Simulation summary

formula	theory	remark	result
a-Ge–Se (5 at.% Ge and 95 at.% Se)	r2SCAN+rVV10	a learned potential made the glass	mass density ρ_m 4.189 g/cm³; mean coordination number (MCN) 2.10; E_form 0.0504 eV atom⁻¹
a-TaAlOx (Ta:Al = 72:28)	r2SCAN+rVV10	a learned potential made the glass	mass density ρ_m 6.458 g/cm³; E 90.5 GPa; mean number of nearest neighbours around a cation 5.16; average bond distance 1.910 angstrom; E_form -3.05 eV atom⁻¹